- SiMe2(NMe2)2 adsorbed on fluorinated monoclinic HfO2(-111), with 18.3 F per nm², molecular adsorption, coverage 0.76 nm⁻²: r2SCAN+rVV10 (remark: the surface is metastable, as it has a lower form; a bond of the surface opens) shortest N(adsorbate)-Hf(surface) bond length 2.34 angstrom, largest-magnitude change in Si-N bond length on adsorption (signed) 0.081 angstrom, largest-magnitude change in C-N bond length on adsorption (signed) 0.050 angstrom, largest-magnitude change in Si-C bond length on adsorption (signed) -0.023 angstrom